| Compound | Symmetry | Case | Method | Remark | Result |
|---|---|---|---|---|---|
| amorphous Si3N4 with 4.3 NH2 and 4.3 NH per nm² | - | reaction [CH3O3S]* + HfCp(NMe2)3 → NMe2* + [CH3O3S]Hf(C5H5)(NMe2)2 (HfCp(NMe2)3 = (cyclopentadienyl)tris(dimethylamido)hafnium) at a full inhibitor layer of methanesulfonic acid (bound by MeSO3H + NH2* → CH3SO3* + NH3; 3.4 per nm²), less one molecule per cell,, 1.16 nm² cell | r2SCAN+rVV10 | not checked against measurements; a higher saddle may lie on the way; an unconfirmed saddle; its edge-sharing tetrahedra may be unusually reactive; one patch of a glass that a learned potential made; the slab has a lower form | ETS − E(separated reactants) 2.24 eV; activation barrier from the adsorbed state 3.20 eV |
| reaction of HCl with GaF2(H2O)–OGa(OH)2(H2O) (model compound for Ga2O3) that cleaves the Ga–O linkage in aqueous solution | - | explicit solvation by 3 extra waters, 1 molar etchant in preassociated form, bond from metal to entering group formed first | LC-ωPBE-D3(BJ)/SMD//B3LYP-D4 | this method missed its lab check; the change with temperature is unreliable; the metal has fewer neighbors than in many solids, so may react far more easily than its film; the metal may hold too few waters; ωB97M-V's barriers on metals are below measured ones; forms with a further bridge, which can be much lower, were left out | log10 of the pseudo-first-order Eyring rate constant per bond in s⁻¹ at 80 °C and 1 mol/L preassociated etchant 6.6 |
| F⁺ fragment ion production via e⁻ + SiF(NCO) → Si(NCO) + F⁺ + 2e⁻ in the gas phase | - | - | r2SCAN-D4//ωB97X-D3(BJ) | not checked against measurements | thermochemical threshold at 0 K 23.74 eV |
| trigonal NTa2 | No. 162 | O interstitial (O(i)), other low-energy O position, 4 Ta + 3 N coordination, distance to nearest ideal Ta site 1.64 Å | DFT (r2SCAN) | not checked against measurements | energy relative to the most stable r2SCAN site (O with 6 Ta and 2 N neighbors) excluding zero-point energy 0.05 eV |
| gaseous Sn(NEtMe)2 | - | name: bis(ethylmethylamido)tin | PBE0-D3(BJ)//ωB97X-D3(BJ) | not checked against measurements | IP_vert 7.13 eV; adiabatic ionization energy (AIE) 6.84 eV; vertical electron affinity (VEA) 0.15 eV; EA_adiab 0.50 eV; negative-ion vertical detachment energy 0.74 eV |
| amorphous InGaZnO4 of low density (5.24 g/cm³) | - | O atom (bonded to 1 In and 2 Ga; 2.97 Å from the defect) at an O vacancy holding one H (charge +1; as H on metal; the missing O was bonded to 2 Ga and 1 Zn; nearest metals Ga at 1.7 Å, Zn at 1.8 Å, Ga at 2.8 Å, Zn at 3.4 Å and Ga at 3.7 Å) | LAK on r2SCAN geometries | such values missed their lab check; a learned potential made the glass; the structure isn't a minimum in HSE06; includes a lasting rearrangement of the glass | electric quadrupole coupling constant C_Q of the O-17 nucleus 5.57 MHz |
| the seventh transition state in the aqueous cleavage of the Si-N bond of Si(NH2)3-N(SiH3)2 (a cluster model of silicon nitride) by water (helped by NH4⁺) | - | 3 further explicit waters, etchant at 1 mol/L, associative path; at this point: Si-N breaks | B3LYP-D4/C-PCM | - | interatomic distance r(Si-N) for the bond to the departing group 2.533 angstrom; imaginary-mode frequency νi (magnitude) 117 1/cm |
| gaseous MoBr2(CO)2 | - | name: dibromodicarbonylmolybdenum | r2SCAN-D4//ωB97X-D3(BJ) | not checked against measurements | IP_vert 8.45 eV; adiabatic ionization energy (AIE) 8.34 eV; vertical electron affinity (VEA) 2.46 eV; EA_adiab 2.91 eV; negative-ion vertical detachment energy 3.15 eV |
| rhombohedral Al2O3 | No. 167 | corundum prototype, 1D strain along the normal to (0001), transverse lattice vectors frozen | DFT (r2SCAN) | - | ΔV/V0 at 1.2% tensile strain 1.2 %; ΔV/V0 at 3% tensile strain 3.0 %; ΔV/V0 at 6% tensile strain 6.0 %; ΔV/V0 at 9% tensile strain 9.0 %; ΔV/V0 at 12% tensile strain 12.0 % |
| H⁺ fragment ion production via e⁻ + SiH2I2 → SiHI2 + H⁺ + 2e⁻ in the gas phase | - | - | CCSD(T)//ωB97X-D3(BJ) | not checked against measurements | thermochemical threshold at 0 K 17.29 eV |
| elementary step Al(CH3)2Cl2* → Al(CH3)Cl2* + CH3* on NiAl(110) with mixed Al/Ni termination | - | - | harmonic transition-state theory on rev-vdW-DF2 | this method missed its lab check on barriers; an earlier saddle may be higher; only an estimate, as no saddle converged | log10 of the forward rate coefficient in s⁻¹ at 200 °C 2.5; log10 of the forward rate coefficient in s⁻¹ at 300 °C 4.2; log10 of the forward rate coefficient in s⁻¹ at 400 °C 5.3; base-10 logarithm of the per-site reverse rate constant in s⁻¹ at 300 °C and unit coverages 2.5 |
| titanium–yttrium neutral-atom pair in isolation | - | lowest electronic state found, head-on collision, vs. center-of-mass energy | scalar-relativistic CCSD(T) | not checked against measurements | minimum approach distance at an energy of 10 eV 1.553 angstrom; minimum approach distance at an energy of 30 eV 1.324 angstrom; minimum approach distance at an energy of 100 eV 1.050 angstrom; minimum approach distance at an energy of 300 eV 0.811 angstrom; minimum approach distance at an energy of 1000 eV 0.570 angstrom; minimum approach distance at an energy of 3000 eV 0.3915 angstrom |
| rutile TiO2 with 1 Si for Ti in 8 formula units | - | stress-free, space group C2/m, the ideal rutile cell's axes a ≤ b, single domain at 0 K and fixed strain | DFT-LDA | the same calculation in r2SCAN+rVV10 missed its lab check; undoped rutile TiO2 comes out much too soft | smallest eigenvalue of the static dielectric tensor 77.3; intermediate principal static dielectric constant 83.6; highest principal value of the static permittivity tensor 123 |
| dissociative ionization of gas-phase SiOCl(OH) by electron impact to give SiCl(OH)⁺ + O + 2e⁻ | - | - | r2SCAN-D4//ωB97X-D3(BJ) | not checked against measurements | thermochemical threshold at 0 K 14.82 eV |
| surface-aminated monoclinic HfO2(001) with 3.8 × 10¹⁴ bridging NH2/cm² and 3.8 × 10¹⁴ bridging OH/cm², after adsorption of 7.6 × 10¹⁴ HCl/cm² | - | removal of one surface atom as HfCl4(g), periodic surface cell, 1.05 nm² in area | rev-vdW-DF2//r2SCAN+rVV10 | not checked against measurements; a rebuilt layer, which a real surface needn't reach; an upper bound; the starting surface has a lower form | energy required for removal at the least strongly held site found, any ligands being taken from the surface 3.12 eV |
| Ge on In's site near the interface of amorphous HfO2 on amorphous In2O3 | - | 3.1 Å into the amorphous In2O3 from interface 1 | DFT (r2SCAN) | one site in one model; the glass itself may hold the carrier; includes a wider rearrangement of the stack; the same calculation in HSE06 missed its lab check | Fermi level above the amorphous In2O3 VBM at which charge states +3 and +1 have equal formation energy 0.62 eV |